Simulation summary

SrLaNi8B2 (P6/mmm), temperature: 1600 by PET-MAD, by classical dynamics at 300 K => linear thermal expansion at 300 K in dynamics under a universal potential 12.7 10⁻⁶/K